Within r2SCAN+U, orthorhombic Ba4CoNbO8 [#65] (300 K) is found to have a phononic part of the thermal conductivity of 4.2 W/(m·K), a phonon thermal conductivity of the isotopically pure crystal of 4.2 W/(m·K), a lattice thermal conductivity κ_L for 100 nm grains of 2.8 W/(m·K), a lattice thermal diffusivity of 1.9 mm²/s, an isochoric volumetric heat capacity of 2.22 MJ/(m³ K) and an anharmonic linewidth/frequency (heat-capacity-weighted, %) of 2.8.

jeppeite (potassium hexatitanate) [#12] (600 K) was studied in r2SCAN, where its phononic part of the thermal conductivity equals 2.6 W/(m·K), its phonon thermal conductivity of the isotopically pure crystal equals 2.6 W/(m·K), its lattice thermal conductivity κ_L for 100 nm grains equals 2.3 W/(m·K), its lattice thermal diffusivity equals 0.86 mm²/s, its isochoric volumetric heat capacity equals 3.01 MJ/(m³ K) and its anharmonic linewidth/frequency (heat-capacity-weighted, %) equals 6.6.

monoclinic BaBi2Ga2O7 [#5] (600 K) was studied in r2SCAN, where its phononic part of the thermal conductivity equals 0.87 W/(m·K), its phonon thermal conductivity of the isotopically pure crystal equals 0.87 W/(m·K), its lattice thermal conductivity κ_L for 100 nm grains equals 0.79 W/(m·K), its lattice thermal diffusivity equals 0.40 mm²/s, its isochoric volumetric heat capacity equals 2.17 MJ/(m³ K) and its anharmonic linewidth/frequency (heat-capacity-weighted, %) equals 7.5.

Within r2SCAN, tetragonal Nb2FeNiSn2 [#122] (600 K) is found to have a phononic part of the thermal conductivity of 8.3 W/(m·K), a phonon thermal conductivity of the isotopically pure crystal of 8.4 W/(m·K), a lattice thermal conductivity κ_L for 100 nm grains of 6.1 W/(m·K), a lattice thermal diffusivity of 3.6 mm²/s, an isochoric volumetric heat capacity of 2.31 MJ/(m³ K) and an anharmonic linewidth/frequency (heat-capacity-weighted, %) of 1.3.